Calculated properties

r²SCAN gives TiW₂TaCo₈ (P3m1) a density of 11.87 g/cc, an average distance from each atom to its closest neighbor of 2.462 angstrom, a cell length a of 4.732 angstrom, a cell length c of 7.706 angstrom and a mean distance d_avg of the 16 nearest atoms from the Ta site of 2.809 angstrom. HSE gives BeHg₂ZnTe₄ (P4̄m2) a density of 6.789 g/cc, an average distance from each atom to its closest neighbor of 2.645 angstrom, a cell length a of 4.367 angstrom, a cell length c of 12.65 angstrom and a mean distance d_avg of the 4 nearest atoms from the Be site of 2.523 angstrom. rVV10 predicts that C₅H₁₀F₆N₂O₄Se₂ (P2₁/c) has a density of 2.173 g/cc, an average distance from each atom to its closest neighbor of 1.299 angstrom, a cell length a of 7.271 angstrom, a unit-cell parameter b of 14.94 angstrom, a cell length c of 12.71 angstrom and a lattice angle β of the conventional cell of 106.1 °. r2SCAN+D3(BJ) predicts that ZrTe₂ (Pa3̄) has a density of 6.372 g/cc, an average distance from each atom to its closest neighbor of 2.921 angstrom, a cell length a of 7.121 angstrom and a minimum Zr–neighbor distance d_min of 2.921 angstrom. In the lab, ZrTe2 (P-3m1) shows a density of 6.38 g/cm³. r²SCAN predicts that CaLuCuS₃ (Cmcm) has a density of 5.193 g/cc, an average distance from each atom to its closest neighbor of 2.463 angstrom, a cell length a of 3.806 angstrom, a unit-cell parameter b of 12.57 angstrom, a cell length c of 10.02 angstrom and a mean distance d_avg of the 6 nearest atoms from the Lu site of 2.692 angstrom. HSE gives YLuC₃N₆ (R3) a density of 3.670 g/cc, an average distance from each atom to its closest neighbor of 1.418 angstrom, a cell length a of 6.344 angstrom, a cell length c of 14.95 angstrom and a mean distance d_avg of the 6 nearest atoms from the Y site of 2.359 angstrom. r²SCAN gives Ta₂InSe₂S₂ (Cc) (Cc configuration, 71% heteroatomic pairs) a density of 6.826 g/cc, an average distance from each atom to its closest neighbor of 2.552 angstrom, a cell length a of 6.832 angstrom, a unit-cell parameter b of 16.87 angstrom, a cell length c of 6.815 angstrom and a lattice angle β of the conventional cell of 120.0 °. HSE predicts that SbAs₃S₄Te₂ (Cm) has a density of 3.657 g/cc, an average distance from each atom to its closest neighbor of 2.384 angstrom, a cell length a of 12.16 angstrom, a unit-cell parameter b of 7.599 angstrom, a cell length c of 8.062 angstrom and a lattice angle β of the conventional cell of 117.2 °. r2SCAN+rVV10 predicts that AgSnAs (R-3m) has a density of 7.266 g/cc, an average distance from each atom to its closest neighbor of 2.784 angstrom, a cell length a of 4.184 angstrom, a cell length c of 27.27 angstrom and a mean distance d_avg of the 7 nearest atoms from the Ag site of 2.787 angstrom. HSE gives Lu₂Cu₂SrPbTe₆ (Amm2) a density of 7.357 g/cc, an average distance from each atom to its closest neighbor of 2.826 angstrom, a cell length a of 11.17 angstrom, a unit-cell parameter b of 4.301 angstrom, a cell length c of 14.45 angstrom and an average distance from the Te site to its first coordination shell of 2.832 angstrom. r²SCAN predicts that PdCu (Pmmn) has a density of 10.59 g/cc, an average distance from each atom to its closest neighbor of 2.549 angstrom, a cell length a of 2.708 angstrom, a unit-cell parameter b of 3.706 angstrom, a cell length c of 5.310 angstrom and a mean distance d_avg of the 12 nearest atoms from the Cu site of 2.644 angstrom. r²SCAN predicts that HfTaW2O8 (C2/m) has a density of 10.11 g/cc, an average distance from each atom to its closest neighbor of 2.016 angstrom, a cell length a of 9.836 angstrom, a unit-cell parameter b of 5.822 angstrom, a cell length c of 4.905 angstrom and a lattice angle β of the conventional cell of 91.17 °. HSE predicts that InAl₆Sb₇ (R3) has a density of 4.454 g/cc, an average distance from each atom to its closest neighbor of 2.678 angstrom, a cell length a of 11.63 angstrom, a cell length c of 10.77 angstrom and a mean distance d_avg of the 4 nearest atoms from the Al site of 2.674 angstrom. r2SCAN+D3(BJ) gives C₁₂H₁₂Cl₄AuN₂ (P1̄) a density of 2.420 g/cc, an average distance from each atom to its closest neighbor of 1.308 angstrom, a cell length a of 6.772 angstrom, a unit-cell parameter b of 7.307 angstrom, a cell length c of 8.312 angstrom and a mean distance d_avg of the 4 nearest atoms from the Au site of 2.441 angstrom. GGA-PBEsol gives ZnLi₂SiTe₄ (I4̄2m) a density of 4.537 g/cc, an average distance from each atom to its closest neighbor of 2.585 angstrom, a cell length a of 5.938 angstrom, a cell length c of 12.82 angstrom and a mean distance d_avg of the 4 nearest atoms from the Zn site of 2.657 angstrom. HSE gives BeCu₂GeS₄ (I4̄) a density of 4.042 g/cc, an average distance from each atom to its closest neighbor of 2.178 angstrom, a cell length a of 5.246 angstrom, a cell length c of 10.06 angstrom and a mean distance d_avg of the 4 nearest atoms from the Cu site of 2.315 angstrom. HSE gives PbSnMgTe₃ (C2/c) (C2 configuration, 71% heteroatomic pairs) a density of 6.541 g/cc and an average distance from each atom to its closest neighbor of 3.047 angstrom. r²SCAN predicts that Zr₂Nb₂Ge₃ (C2/m) has a density of 7.525 g/cc, an average distance from each atom to its closest neighbor of 2.695 angstrom, a cell length a of 10.65 angstrom, a unit-cell parameter b of 3.679 angstrom, a cell length c of 7.158 angstrom and a lattice angle β of the conventional cell of 112.8 °. GGA-PBEsol gives Pt₇NiGe₄ (C2/m) a density of 15.98 g/cc, an average distance from each atom to its closest neighbor of 2.523 angstrom, a cell length a of 12.10 angstrom, a unit-cell parameter b of 3.627 angstrom, a cell length c of 9.677 angstrom and a lattice angle β of the conventional cell of 123.0 °. r2SCAN+rVV10 gives HNiTe₂ (Pmn2₁) a density of 6.289 g/cc, an average distance from each atom to its closest neighbor of 2.110 angstrom, a cell length a of 3.780 angstrom, a cell length c of 5.411 angstrom and an average distance from the Te site to its first coordination shell of 2.444 angstrom. GGA-PBEsol predicts that CoCuAuAgSn₄ (Cm) has a density of 9.561 g/cc, an average distance from each atom to its closest neighbor of 2.581 angstrom, a cell length a of 12.82 angstrom, a unit-cell parameter b of 4.107 angstrom, a cell length c of 7.184 angstrom and a lattice angle β of the conventional cell of 124.0 °. GGA-PBEsol predicts that FePb₂SeTe₂ (C2/m) has a density of 8.009 g/cc. GGA-PBEsol gives Y2TiFe3Ge4 (C222) a density of 6.900 g/cc, an average distance from each atom to its closest neighbor of 2.527 angstrom, a cell length a of 5.511 angstrom, a unit-cell parameter b of 10.85 angstrom, a cell length c of 5.503 angstrom and a mean distance d_avg of the 4 nearest atoms from the Ti site of 2.484 angstrom. rVV10 predicts that C4H4As8 (P21/c) has a density of 3.646 g/cc, an average distance from each atom to its closest neighbor of 1.651 angstrom, a cell length a of 9.561 angstrom, a unit-cell parameter b of 6.262 angstrom, a cell length c of 12.73 angstrom and a lattice angle β of the conventional cell of 128.9 °.